r²SCAN run on Σ73 (981)[-111] symmetric tilt grain boundary in fcc Cu (remark: may include another fault beside the boundary; a lower structure may exist; may depend on the cell's size) finished: nearest-neighbor Cu-Cu distance (shortest) = 2.29 angstrom